Calculated properties

According to HSE06 on r2SCAN geometries, a Ga atom (neighbours O at 1.80, 1.85, 1.87 and 1.99 Å; nearest metal Zn at 2.86 Å; 2.53 Å from the defect) at an O vacancy (charge +2; the missing O was bonded to 1 In, 1 Ga and 1 Zn; nearest metals In at 1.8 Å, Zn at 2.1 Å, Ga at 2.5 Å, Zn at 2.8 Å and Zn at 3.1 Å) in low-density a-InGaZnO4 (ρ = 5.24 g/cm³) (remark: such values missed their lab check; a learned potential made the glass; includes a lasting rearrangement of the glass) has a quadrupole coupling C_Q of ⁷¹Ga of 35.0 MHz and a field-gradient asymmetry η of 0.61.